First-principles data

According to r²SCAN+rVV10, the band of the O-H stretch of OH bonded to Hf (the higher in wavenumber of 2 such; one mode per cell) at the reacting site before the step O-HfCl(OH)2* + H2O → O-Hf(OH)3* + HCl (earlier: HfCl4 binds at O-H and loses Cl as HCl, then H2O replaces the grafted group's Cl with OH, releasing HCl (twice)) on Q³ α-cristobalite SiO₂(101) surface (4.9 SiOH nm⁻²) (cell area 1.6 nm²) (remark: such values missed their lab check in r2SCAN+rVV10) has a harmonic frequency of 3856 1/cm, an anharmonic wavenumber estimated from a Morse potential of 3670 1/cm and a ν̃_harm with H replaced by ²H of 2809 1/cm.
According to r²SCAN+rVV10, the band of the C-C stretch of CH2 bonded to C and Si (mixed with the rock of CH3 bonded to C; the higher in wavenumber of 2 such; one mode per cell) at the reacting site after the step O-H* + Si(nPr)Cl3 → O-Si(nPr)Cl2* + HCl on hydroxylated α-Al2O3(0001), with 15.3 bridging OH per nm² (1.4 nm² cell) (remark: such values missed their lab check in r2SCAN+rVV10; the product may have lower forms) has a harmonic frequency of 1088 1/cm.